Relaxed structures from a DFT study of Fe on Hf's site in HfZrO4 (P-1)

They can include metastable forms and reference structures, such as a clean host or a free molecule. Learned potentials proposed many of the starting structures, and made any amorphous part.

A periodic cell (FeHf11O48Zr12, charge +3, net moment 5 μB), relaxed in DD-RSH-CAM with forces of up to 0.21 eV/Å left:
72
Lattice="-6.0065 5.1987 -5.2178 -6.0416 -5.2094 -5.2139 -3.3502 0.0228 10.493" pbc="T T T"
O -8.554 -0.881 -7.072
Zr -10.23 0.147 -6.642
Hf -7.327 -2.365 -6.28
Hf -7.389 2.783 -6.327
O -9.078 1.673 -6.02
O -10.916 -1.257 -5.289
O -6.146 -3.95 -5.109
O -6.26 1.292 -5.1
O -11.388 1.277 -5.024
O -8.14 -1.642 -4.469
O -8.153 3.53 -4.478
Hf -9.814 -2.779 -4.052
Hf -9.84 2.426 -4.135
Zr -7.03 -0.141 -3.735
Zr -12.025 -0.221 -3.605
O -8.623 0.927 -3.398
O -5.451 -2.541 -2.762
O -10.463 -1.303 -2.66
O -5.334 3.911 -2.721
O -5.762 1.292 -2.456
O -5.892 -3.849 -2.37
O -10.856 1.366 -2.448
O -2.578 -0.92 -1.861
O -12.835 -0.927 -1.791
O -7.532 -0.866 -1.847
O -7.641 4.322 -1.846
Zr -14.595 0.103 -1.48
Zr -9.331 0.235 -1.465
Zr -4.134 0.331 -1.416
Hf -6.462 2.84 -1.06
Hf -6.567 -2.396 -0.885
O -8.136 1.718 -0.742
O -2.969 1.726 -0.718
O -8.192 -3.553 -0.602
O -4.948 -1.222 -0.158
O -10.01 -1.27 -0.049
O -10.458 1.272 0.142
O -5.312 1.346 0.183
O -7.231 3.589 0.783
O -12.379 -1.626 0.852
O -7.281 -1.646 0.873
Hf -8.911 2.42 1.115
Hf -8.996 -2.813 1.205
Zr -11.061 -0.231 1.545
Zr -0.941 -0.23 1.485
Zr -6.041 -0.148 1.557
O -12.951 0.916 1.717
O -7.715 0.97 1.899
O -2.557 0.963 1.878
O -7.654 -4.159 2.053
O -4.458 -1.3 2.481
O -9.607 3.885 2.52
O -9.588 -1.328 2.583
O -10.085 -3.868 2.794
O -10.064 1.352 2.759
O -4.88 1.385 2.79
O -6.731 -0.826 3.451
Zr -3.328 0.244 3.735
Zr -8.434 0.275 3.764
Hf -5.481 -2.329 4.094
O -7.297 -3.458 4.186
Hf -5.571 2.833 4.203
O -7.266 1.735 4.537
O -4.015 -1.248 5.114
O -9.107 -1.22 5.207
O -9.176 3.906 5.155
O -4.495 1.292 5.416
Fe -8.003 -2.708 5.933
O -6.351 -1.801 5.975
Hf -8.035 2.42 6.374
Zr -5.215 -0.229 6.756
O -6.87 0.89 7.121

A periodic cell (FeHf11O48Zr12, charge +2, net moment 4 μB), relaxed in DD-RSH-CAM with forces of up to 0.18 eV/Å left:
72
Lattice="-6.0065 5.1987 -5.2178 -6.0416 -5.2094 -5.2139 -3.3502 0.0228 10.493" pbc="T T T"
O -8.555 -0.894 -7.039
Zr -10.186 0.219 -6.74
Hf -7.278 -2.364 -6.264
Hf -7.366 2.799 -6.327
O -9.043 1.687 -5.973
O -10.906 -1.255 -5.315
O -6.187 -3.961 -5.101
O -6.27 1.29 -5.085
O -11.363 1.288 -5.035
O -8.139 -1.646 -4.464
O -8.155 3.557 -4.483
Hf -9.796 -2.799 -4.07
Hf -9.821 2.417 -4.125
Zr -11.931 -0.261 -3.663
Zr -7.009 -0.174 -3.73
O -8.599 0.936 -3.374
O -5.516 -2.525 -2.772
O -10.434 -1.322 -2.685
O -5.374 3.859 -2.723
O -10.862 1.342 -2.456
O -5.964 -3.834 -2.358
O -5.753 1.25 -2.446
O -2.569 -0.929 -1.868
O -12.807 -0.915 -1.828
O -7.556 -0.886 -1.838
O -7.661 4.305 -1.847
Zr -9.326 0.248 -1.455
Zr -14.553 0.151 -1.438
Zr -4.116 0.327 -1.414
Hf -6.447 2.849 -1.063
Hf -6.58 -2.401 -0.872
O -8.123 1.709 -0.729
O -2.94 1.71 -0.714
O -8.197 -3.577 -0.558
O -4.963 -1.227 -0.166
O -10.043 -1.257 -0.072
O -10.463 1.293 0.147
O -5.303 1.341 0.178
O -12.365 -1.696 0.844
O -7.228 3.614 0.775
O -7.316 -1.63 0.875
Hf -8.914 2.426 1.12
Hf -9.083 -2.715 1.165
Zr -0.93 -0.234 1.484
Zr -11.224 -0.147 1.564
Zr -6.047 -0.144 1.56
O -12.963 0.881 1.831
O -7.705 0.991 1.899
O -2.56 0.96 1.897
O -7.634 -4.16 1.951
O -4.479 -1.314 2.477
O -9.578 3.917 2.511
O -9.623 -1.28 2.578
O -10.028 -3.836 2.775
O -10.05 1.384 2.766
O -4.891 1.374 2.783
O -6.757 -0.826 3.43
Zr -3.339 0.234 3.742
Zr -8.467 0.255 3.763
Hf -5.551 -2.345 4.097
O -7.283 -3.483 4.222
Hf -5.601 2.825 4.188
O -7.29 1.729 4.525
O -4.017 -1.249 5.104
O -9.156 3.916 5.146
O -9.104 -1.227 5.215
O -4.514 1.301 5.4
Fe -7.878 -2.862 6.007
O -6.34 -1.73 5.971
Hf -8.033 2.399 6.379
Zr -5.194 -0.232 6.747
O -6.85 0.9 7.135

A periodic cell (FeHf11O48Zr12, charge +1, net moment 3 μB), relaxed in DD-RSH-CAM with forces of up to 0.30 eV/Å left:
72
Lattice="-6.0065 5.1987 -5.2178 -6.0416 -5.2094 -5.2139 -3.3502 0.0228 10.493" pbc="T T T"
O -8.573 -0.891 -7.105
Zr -10.312 0.183 -6.652
Hf -7.394 -2.395 -6.31
Hf -7.382 2.791 -6.286
O -9.077 1.682 -6.022
O -10.947 -1.282 -5.303
O -6.15 -3.903 -5.07
O -6.236 1.264 -5.091
O -11.356 1.258 -5.008
O -8.145 -1.685 -4.473
O -8.11 3.512 -4.445
Hf -9.83 -2.828 -4.1
Hf -9.79 2.394 -4.103
Zr -6.931 -0.238 -3.692
Zr -12.059 -0.217 -3.62
O -8.6 0.906 -3.359
O -5.375 -1.414 -2.776
O -10.504 -1.333 -2.692
O -5.311 3.855 -2.72
O -5.795 1.327 -2.466
O -10.886 1.362 -2.423
O -5.86 -3.993 -2.339
O -12.836 -0.914 -1.774
O -7.673 -0.939 -1.831
O -2.544 -0.916 -1.848
O -7.673 4.261 -1.835
Zr -14.589 0.14 -1.466
Zr -9.337 0.217 -1.488
Zr -4.232 0.203 -1.505
Hf -6.457 -2.421 -1.082
Hf -6.467 2.814 -1.068
O -3.028 1.681 -0.758
O -8.15 -3.546 -0.682
O -8.15 1.691 -0.719
O -10.035 -1.275 -0.076
O -4.915 -1.283 -0.124
O -10.473 1.276 0.176
O -5.345 1.271 0.156
O -7.241 -1.684 0.788
O -12.388 -1.632 0.823
O -7.23 3.545 0.805
Hf -8.919 -2.827 1.141
Hf -8.903 2.393 1.14
Zr -11.078 -0.259 1.545
Zr -6.041 -0.228 1.532
Zr -0.857 -0.175 1.55
O -12.925 0.999 1.726
O -7.712 0.923 1.892
O -2.554 0.944 1.874
O -7.694 -4.207 2.014
O -9.592 -1.349 2.526
O -4.454 -1.319 2.505
O -9.585 3.872 2.545
O -10.077 -3.876 2.803
O -10.055 1.341 2.776
O -4.885 1.358 2.773
O -6.774 -0.921 3.417
Zr -3.309 0.247 3.728
Zr -8.451 0.25 3.752
Hf -5.471 -2.323 4.153
Hf -5.569 2.825 4.175
O -7.247 -3.479 4.386
O -7.257 1.707 4.513
O -4 -1.25 5.143
O -9.155 -1.24 5.118
O -9.153 3.932 5.166
O -4.459 1.292 5.398
O -6.361 -1.72 6.003
Fe -8.117 -2.525 6.215
Hf -8.037 2.403 6.375
Zr -5.182 -0.214 6.779
O -6.84 0.919 7.107

A periodic cell (FeHf11O48Zr12, charge +1, net moment 5 μB), relaxed in DD-RSH-CAM with forces of up to 0.22 eV/Å left:
72
Lattice="-6.0065 5.1987 -5.2178 -6.0416 -5.2094 -5.2139 -3.3502 0.0228 10.493" pbc="T T T"
O -8.578 -0.888 -7.105
Zr -10.31 0.189 -6.647
Hf -7.379 -2.39 -6.305
Hf -7.379 2.789 -6.288
O -9.072 1.682 -6.015
O -10.947 -1.279 -5.304
O -6.124 -3.9 -5.071
O -6.239 1.271 -5.089
O -11.356 1.263 -5.009
O -8.14 -1.687 -4.469
O -8.11 3.513 -4.445
Hf -9.825 -2.825 -4.101
Hf -9.787 2.393 -4.103
Zr -6.926 -0.239 -3.689
Zr -12.056 -0.223 -3.624
O -8.598 0.904 -3.36
O -5.378 -1.407 -2.756
O -10.499 -1.334 -2.692
O -5.312 3.861 -2.723
O -5.791 1.329 -2.462
O -10.888 1.36 -2.427
O -5.856 -3.986 -2.345
O -2.547 -0.92 -1.852
O -12.842 -0.935 -1.789
O -7.673 -0.938 -1.825
O -7.671 4.265 -1.837
Zr -14.591 0.139 -1.468
Zr -9.336 0.216 -1.488
Zr -4.23 0.209 -1.5
Hf -6.461 -2.419 -1.072
Hf -6.469 2.815 -1.067
O -3.019 1.683 -0.76
O -8.155 -3.54 -0.683
O -8.151 1.694 -0.724
O -10.037 -1.276 -0.072
O -4.915 -1.279 -0.12
O -10.471 1.274 0.172
O -5.341 1.275 0.156
O -7.237 -1.686 0.8
O -12.39 -1.633 0.823
O -7.233 3.543 0.8
Hf -8.922 -2.825 1.142
Hf -8.906 2.389 1.137
Zr -11.084 -0.257 1.545
Zr -6.038 -0.221 1.536
Zr -0.86 -0.178 1.549
O -12.922 1.058 1.742
O -7.716 0.922 1.887
O -2.552 0.947 1.876
O -7.694 -4.216 2.004
O -9.593 -1.35 2.529
O -4.45 -1.321 2.506
O -9.589 3.871 2.541
O -10.088 -3.883 2.796
O -10.053 1.338 2.778
O -4.884 1.357 2.771
O -6.761 -0.897 3.427
Zr -3.313 0.246 3.727
Zr -8.45 0.248 3.758
Hf -5.482 -2.329 4.143
Hf -5.569 2.824 4.172
O -7.246 -3.497 4.29
O -7.261 1.711 4.511
O -4.018 -1.252 5.142
O -9.153 -1.236 5.132
O -9.157 3.934 5.167
O -4.462 1.286 5.398
O -6.378 -1.763 6.008
Fe -8.109 -2.543 6.278
Hf -8.038 2.401 6.374
Zr -5.186 -0.22 6.777
O -6.848 0.905 7.097

A periodic cell (FeHf11O48Zr12, net moment 4 μB), relaxed in DD-RSH-CAM with forces of up to 0.24 eV/Å left:
72
Lattice="-6.0065 5.1987 -5.2178 -6.0416 -5.2094 -5.2139 -3.3502 0.0228 10.493" pbc="T T T"
O -8.571 -0.893 -7.062
Zr -10.262 0.244 -6.74
Hf -7.364 -2.376 -6.293
Hf -7.331 2.813 -6.294
O -9.04 1.703 -5.982
O -10.95 -1.275 -5.334
O -6.268 -3.924 -5.077
O -11.355 1.277 -5.058
O -6.227 1.26 -5.086
O -8.139 -1.708 -4.449
O -8.094 3.505 -4.441
Hf -9.83 -2.826 -4.119
Hf -9.776 2.376 -4.117
Zr -6.888 -0.27 -3.693
Zr -12.057 -0.22 -3.68
O -8.592 0.893 -3.365
O -5.373 -1.444 -2.757
O -10.494 -1.352 -2.72
O -5.353 3.822 -2.726
O -10.913 1.33 -2.45
O -5.77 1.301 -2.469
O -5.886 -3.951 -2.417
O -2.509 -0.911 -1.858
O -12.779 -0.869 -1.779
O -7.658 -0.914 -1.816
O -7.682 4.271 -1.807
Zr -9.334 0.212 -1.499
Zr -4.218 0.184 -1.522
Zr -14.455 0.252 -1.43
Hf -6.45 -2.41 -1.093
Hf -6.453 2.81 -1.073
O -3.037 1.691 -0.794
O -8.18 -3.491 -0.742
O -8.171 1.698 -0.735
O -4.897 -1.27 -0.126
O -10.042 -1.234 -0.092
O -10.514 1.328 0.181
O -5.352 1.269 0.156
O -12.359 -1.696 0.833
O -7.207 -1.69 0.814
O -7.219 3.508 0.805
Hf -8.907 -2.765 1.125
Hf -8.913 2.391 1.139
Zr -0.879 -0.201 1.541
Zr -11.216 -0.172 1.572
Zr -6.02 -0.208 1.551
O -7.735 -4.273 1.886
O -7.721 0.897 1.874
O -2.606 0.897 1.851
O -12.903 0.962 1.876
O -4.475 -1.355 2.507
O -9.606 -1.319 2.53
O -9.554 3.885 2.535
O -10.051 -3.846 2.794
O -4.904 1.343 2.777
O -10.034 1.369 2.785
O -6.76 -0.881 3.494
Zr -3.327 0.233 3.733
Zr -8.476 0.23 3.758
Hf -5.57 -2.419 4.126
Hf -5.56 2.836 4.167
O -7.294 -3.46 4.514
O -7.276 1.743 4.473
O -9.154 -1.254 5.144
O -4.088 -1.241 5.162
O -9.117 3.959 5.157
O -4.441 1.324 5.396
O -6.434 -1.674 6.084
Fe -8.132 -2.858 6.312
Hf -8.024 2.399 6.357
Zr -5.047 -0.104 6.831
O -6.821 0.873 7.059
